DFT results

ordered SrTi₀.₅Zr₀.₅O₃ (space group P4/mmm, #123); DFT (PBEsol); formation energy per atom -3.3 eV atom⁻¹
MgZrH6 (space group R-3m); PET-OMAD-S (machine-learned potential); formation energy per atom -0.3 eV atom⁻¹